First-principles data

compound & space group & system & theory & remark & electron band mass [m0] & observed \\
\hline
ditantalum pentoxide (Ta2O5) & Pbam & +1.2% biaxial strain in the (010) plane & DFT-LDA & - & 0.66 & - \\
AgAuRe2O8 & I-4 & - & r2SCAN meta-GGA & - & 0.90 & - \\
willemite-II trisilicon tetranitride & - & +1.5% uniaxial strain along [111] & DFT (PBEsol) & doubtful: the k-points may have missed a band edge, or a crossing of bands & 0.82 & Si3N4 (amorphous): electron mass 0.5 m_e (film, approximate value) \\
rubidium hydroxide (RbOH) & P21/m & +1.5% biaxial strain in the (010) plane, other dimensions held & DFT-LDA & - & 0.40 & - \\
MgCdGa4O8 & F-43m & +2% uniaxial strain along [110] & DFT (PBEsol) & - & 0.24 & - \\
KCa4AsO3 & P-6m2 & -3% biaxial strain in the (10-10) plane & DFT (PBE) & - & 0.40 & - \\
PbHgSSe & R3m & - & WC & - & 0.29 & - \\
diphosphorus pentaselenide (P2Se5) & Fdd2 & -1.2% biaxial strain in the (100) plane & DFT (PBEsol) & - & 0.54 & - \\
Zn4Ga2O7 & P63/mmc & -0.75% uniaxial strain along [11-20] & DFT (PBEsol) & - & 0.17 & - \\
wurtzite aluminium antimonide & - & - & AM05 & - & 0.15 & AlSb (F-43m): electron mass 0.39 m_e (300 K) \\
Sn6SiO8 & P63mc & -2.4% biaxial strain in the (0001) plane & DFT (PBEsol) & - & 0.31 & - \\
alpha-disodium disulfide & - & - & DFT-LDA & - & 0.37 & - \\
B4N3P & Pmm2 & - & DFT-LDA & doubtful: the gap is so narrow that the bands may be inverted & 0.28 & - \\
ordered Ge0.125Si0.875 & Amm2 & -1% biaxial strain in the (100) plane & GFN1-xTB (tight binding) & doubtful: the gap is so narrow that the bands may be inverted & 0.29 & - \\
Zr3Si5C8 & P-4 & +1% biaxial strain in the (100) plane & DFT-LDA & doubtful: the gap is so narrow that the bands may be inverted & 0.45 & - \\
Ba3SrZr2O8 & Amm2 & +3% uniaxial strain along [001] & r2SCAN meta-GGA & doubtful & 0.55 & - \\
SnPb3O4 & I4mm & -1.2% biaxial strain in the (001) plane & SCAN & - & 0.32 & - \\
rhombohedral rubidium germanium triiodide & - & +1.5% biaxial strain in the (10-10) plane & DFT (PBEsol) & doubtful: the k-mesh, or the interpolation on it, may be too coarse & 0.13 & - \\
BeZnSTe & Cm & -1.6% biaxial strain in the (001) plane & r2SCAN meta-GGA & - & 0.38 & - \\
GeHf5N8 & Pm & - & DFT (PBE) & doubtful & 0.45 & - \\
Ga2AlP3 & P63mc & - & PBEsol+D3(BJ) & - & 0.32 & - \\
aluminium orthophosphate (AlPO4) & P3121 & on the lattice of FePO4 & DFT (PBE) & - & 0.53 & - \\
PtZrS4 & - & 2D slab, on the lattice of HfZrS4 & r2SCAN+rVV10 & - & 0.57 & - \\
Cu2Al2S3Se & C2 & - & PBE+D4 & - & 0.19 & - \\